PET-OMat-S (machine-learned potential) run on rhombohedral magnesium mercury zinc telluride (MgHg3ZnTe5) in R3m finished: single-crystal elastic constant C44 = 12.98 GPa, νH = 0.311, vL (polycrystal) = 2.906 km s⁻¹, speed of sound (shear waves, polycrystal) = 1.521 km s⁻¹, θD from the mean sound velocity = 154.9 K
DFT-LDA run on tetragonal calcium tin nitride (CaSnN2) in I-42d finished: me* = 0.27 m_0
r2SCAN+D3(BJ) run on ZrHfSe2Te2 in P2/m, on the lattice of ZrTiSe2Te2 finished: lowest zone-center optical phonon frequency (negative if imaginary) = 54.45 cm^-1
r2SCAN+rVV10 run on rhombohedral niobium telluride (NbTe2) in R3m finished: density of electronic states g(E) within roughly 0.2 eV on either side of the Fermi level = 0.940 states/eV per atom, Fermi-surface average of vF = 2.589 10⁵ m/s
DFT-LDA run on monoclinic ordered In0.5Al0.5Se in C2/m, on the lattice of InAlS2 finished: density of electronic states g(E) within roughly 0.2 eV on either side of the Fermi level = 0.070 states/eV per atom
r2SCAN meta-GGA run on ZrTiO4 in C2, +3% biaxial strain in the (001) plane finished: energy difference ΔE with respect to the unstrained lattice = 14.75 meV atom⁻¹, mean biaxial stress (tension positive) = 5.949 GPa
PET-OMAD-S (machine-learned potential) run on cubic Nb3Pd intermetallic in Pm-3n (remark: without LO-TO splitting) finished: maximum zone-center phonon frequency (no LO-TO splitting) = 239 cm^-1
DFT (PBEsol) run on orthorhombic strontium calcium fluoride (Sr2CaF6) in Immm finished: static εr = 7.9
SOGGA11 run on tetragonal SiS2, -1.6% biaxial strain in the (110) plane finished: energy difference ΔE with respect to the unstrained lattice = 2.481 meV atom⁻¹, mean biaxial stress (tension positive) = -0.779 GPa
DFT (PBEsol) run on rhombohedral gold tin antimonide (AuSn2Sb) in R-3m finished: bulk modulus B = 70 GPa
HSE06 hybrid DFT run on CoSnCl5F in P1, at 2 GPa (remark: without LO-TO splitting) finished: maximum zone-center phonon frequency (no LO-TO splitting) = 427 cm^-1
PET-OMAD-S (machine-learned potential) run on cubic ordered InAs0.25P0.75 in Pm-3m finished: speed of sound (shear waves, polycrystal) = 2.395 km s⁻¹, θD from the mean sound velocity = 289.0 K